Calculated properties

| Compound | Space group | Functional | Remark | SrTl2O2–SrK2O2 mixing energy (R-3m endmembers as reference) [meV per atom] |
|---|---|---|---|---|
| monoclinic Sr2KTl3O4 | Cm | HSE06+D3(BJ) | doubtful: it includes the strain energy of another functional's geometry | -76.19 |